First-principles data

1. 4H-SiC [P63mc], interstitial O, 4H polytype, charge -2: r2SCAN d_NN(O–Si) 1.77 Å, k_stretch(O–Si) for the nearest Si 7.5 eV/Å², oxygen–silicon separation for the 2nd through 4th closest neighboring silicon atoms 1.79 Å, bond-stretching force constant between oxygen and each of its 2nd to 4th closest silicon atoms 5.5 eV/Å², O–C distance to the 3 nearest C neighbors 2.31 Å, harmonic oxygen–carbon stretch constant for the 3 closest carbon atoms 9.0 eV/Å²